Formula  Case  Method  Distance from the W atom to its nearest neighbour, Ge (charge 0) [Å]  Displacement of the W atom from the lattice site (charge 0) [Å]  Distance from the W atom to its nearest neighbour, Ge (charge -1) [Å]  Displacement of the W atom from the lattice site (charge -1) [Å]
diamond-cubic Ge  substitutional tungsten  HSE06 hybrid DFT  2.48  0.11  2.44  0.01